{"compound": "rhombohedral Al4C3", "space_group": "R-3m", "method": "r2SCAN meta-GGA", "r2SCAN electron-phonon coupling constant λ at a doping of 0.1 electrons per atom": 2.48, "logarithmic moment ω_log of the r2SCAN Eliashberg spectral function at a doping level of 0.1 e⁻/atom [meV]": 19.7, "r2SCAN-based critical temperature for superconductivity in anisotropic theory under n-type doping of 0.1 electrons per atom [K]": 48.1, "r2SCAN-calculated critical temperature for superconductivity at an electron doping level of 0.1 per atom [K]": 48.3}
{"compound": "Mg2In3CrS8", "space_group": "R-3m", "method": "r2SCAN meta-GGA", "net spin moment [Bohr magnetons per atom]": 0.00}
{"compound": "TmAu2", "space_group": "I4/mmm", "method": "r²SCAN, from the optical spectrum", "free-carrier plasma frequency ωp [eV]": 5.18}
{"compound": "Ti₃GeO₈", "space_group": "P2/m", "method": "PBE0", "volume [A^3/atom]": 10.1}
{"compound": "GaGeTe", "space_group": "R-3m", "system": "temperature: 300", "method": "Boltzmann equation in the hybrid HSE06+D3", "direction-averaged lattice thermal conductivity κ_lat at 300 K from the HSE06 phonon BTE [W/m-K]": 13.86, "smallest principal value of the HSE06 BTE lattice thermal conductivity tensor at 300 K [W/m-K]": 3.424, "ratio of κL along the most conductive direction to that along the least conductive at 300 K (Boltzmann transport, HSE06)": 5.57, "mean relative phonon linewidth at 300 K (BTE, HSE06) [%]": 0.52, "relative coherence contribution to the lattice thermal conductivity at 300 K (BTE, HSE06) [%]": 0.29}
{"compound": "In2GeSe", "space_group": "I-42d", "method": "Boltzmann equation in r²SCAN+rVV10", "r2SCAN BTE coherent share of κ_lat at 300 K [%]": 1.69, "ratio of κL in the most conductive direction to that in the least conductive at 300 K (Boltzmann transport, r²SCAN)": 1.06, "smallest eigenvalue of the κL tensor at 300 K (r2SCAN-BTE) [W/m-K]": 6.15, "mean fractional phonon linewidth at T = 300 K from r²SCAN Boltzmann transport calculations [%]": 1.58, "directionally averaged lattice thermal conductivity κL at 300 K from the r2SCAN phonon BTE [W/m-K]": 6.38}
{"compound": "AgCdAlTe₃", "space_group": "I4̄2d", "method": "r2SCAN meta-GGA", "optical dielectric constant calculated with r2SCAN": 7.57}
{"compound": "Na17Fe5O16", "space_group": "Cm", "system": "gap: HSE06, wavelength: 234, period: 100, width: 30, height: 150", "method": "Meep, on r²SCAN+U with the gap of HSE06", "234 nm extinction ratio as a wire-grid polarizer [dB]": 15.5, "wire grid polarizer transmission (234 nm) [%]": 54}